Computed values

[HSE06-D3(BJ)//r²SCAN+rVV10] bare monoclinic HfO2(-111), reaction TaCl5 → TaCl4* + Cl* (dissociative adsorption), 1.31 nm² cell (remark: not checked against measurements): adsorption energy before reaction (negative if bound) = -3.78 eV, reaction energy (from the separated reactants to the product) = -4.06 eV, reaction energy (from the separated reactants to the product, at the best site found) = -4.21 eV
[RPBE//r²SCAN+rVV10] clean silicon (001) surface with the 2×1 reconstruction, reaction Al(CH3)3(g) → Al(CH3)2* + CH3* (dissociative adsorption; the two halves go to neighbouring atoms of two dimers in one row) at whichever two nearby dimer atoms give the lowest path (bare Si and bare Si), simulation box cross-sectional area: 2.36 nm2 (remark: not checked against measurements): adsorption energy before reaction (negative if bound) = -0.11 eV, reaction energy (from the separated reactants to the product, at the best site found) = -1.64 eV